DFT results

## ZrY4As5 (I4/m, tetragonal)
r2SCAN meta-GGA results
shear modulus: 62.0 GPa
Young's modulus: 151 GPa
Poisson ratio: 0.22
density: 5.78 g/cm³
hydrostatic bulk modulus: 90.1 GPa
universal anisotropy index: 0.55

## Ir3MnY2P4 (P-4m2, tetragonal)
r2SCAN meta-GGA results
shear modulus: 54.9 GPa
Young's modulus: 148 GPa
Poisson ratio: 0.35
density: 9.54 g/cm³
hydrostatic bulk modulus: 162 GPa
universal anisotropy index: 0.16